First-principles data

According to r2SCAN+rVV10 with HSE06 band edges, interstitial H in RbTi2Br9 [P2/c] has a transition level above valence band (+1/0) of 1.87 eV, a transition level below conduction band (+1/0) of 0.83 eV, a transition level above valence band (0/-1) of 2.11 eV and a transition level below conduction band (0/-1) of 0.58 eV.

At the r2SCAN level, the (100) face of orthorhombic YPdGa [Pnma, No. 62] (a half layer of Y termination above Y and, on the other side, a half layer of Y termination above Ga) shows a mean surface energy of 1.42 J/m² and a mean tensile surface stress averaged over directions of 0.7 N/m.

According to r2SCAN, the (10-2) face of monoclinic LaNb₃O₉ [P2₁/m, No. 11] (2 O termination above 2 O and LaO, from the bulk band edges) has an electron affinity of 4.57 eV.

According to HSE06, the (11-1) face of monoclinic KNdW₂O₈ (potassium neodymium tungstate) [C2/m, No. 12] (O termination above O, O and WO₂, from the bulk band edges) (remark: 4f levels left out) has an ionization potential of 7.84 eV.

At the HSE06 level, Ca replacing Al next to a Cu interstitial in α-aluminum oxide (remark: Ca_Al–Cu_i(+3) may not be converged; another spin is within 0.1 eV) shows a net spin moment (charge +3) of 1 μB.

According to r2SCAN+U, a random alloy of FeₓIn₁₋ₓPO₄ (x = 0.5) [Cmcm, No. 63] has a mixing energy of 6.5 meV/atom, an interaction parameter of 0.157 eV per shared site, a net spin moment of 0.00 μB/atom, a density of 4.34 g/cm³ and a volume above Vegard's law of 0.2 %.

According to r2SCAN, the (10-12) surface of LaSiO3F [P-62c] (ending in F over SiO2, from the bulk band edges) has an electron affinity of 1.80 eV.

According to r2SCAN, the (10-11) surface of corundum-type Ti2O3 [R-3c] (ending in O over Ti, O and Ti) has an outer atoms move out from slab middle (O) of -0.04 Å.